DFT results

HSE06 ΔSCF on r2SCAN+rVV10 geometries gives a surface Hf atom (bonded to 6 O, and to Cl of the adsorbate; 1.8 Å below the adsorbate-free surface's top heavy atom) beside intact adsorbed AlMe2Cl on hydroxylated m-HfO$_{2}$(-111) with terminal and bridging OH coverages of 2.3 and 2.3 nm⁻² (areal coverage of 0.76 per square nanometer) (remark: its lab check passed, but had no case like this; less sure for a transition metal in a compound) a Hf 4f7/2 binding energy shift relative to the substrate peak of 0.14 eV.